Calculated properties

(2×1) reconstruction of clean Si(001), band of the Si-H stretch of SiH bonded to three Si (one mode per cell) at the reacting site after the step SiH2Cl2(g) → SiHCl2* + H* (at the two atoms of one dimer (bare Si and bare Si)), 2.4 nm² surface cell by r2SCAN+rVV10 (remark: the product may have lower forms) → wave number (harmonic) 2164 1/cm, anharmonic vibrational frequency in the Morse approximation 2083 1/cm, harmonic wavenumber after deuteration (H → D) 1556 1/cm